Calculated properties

Nd2Ni2Sn (Immm), (010) surface, no spin / r2SCAN meta-GGA / vacuum work function: 3.77 eV
ScSn2(22-43) surface (No. 180) / r2SCAN meta-GGA / vacuum work function: 3.84 eV
Cu3Sb2Te3(310) surface (No. 59) / r2SCAN meta-GGA / vacuum work function: 4.68 eV
Ti3SiN2 (P63/mmc), (10-12) surface / r2SCAN meta-GGA / vacuum work function: 3.50 eV